First-principles data

diamond cubic Si [#227], selenium–boron defect pair (Se<sub>Si</sub>–B<sub>Si</sub>), charge 0, spin 1/2, about Cs symmetry, nucleus: Si with 3 Si at 2.34 to 2.35 Å and 1 Se at 2.53 Å, with the most spin, mean of 2 alike | PBEsol on HSE06 geometries (remark: probably depends on the cell's size; the isotropic part lacks core polarization) | ²⁹Si Fermi contact term -17.1 MHz | ²⁹Si anisotropic hyperfine parameter b (with A∥ = a + 2b) -9.54 MHz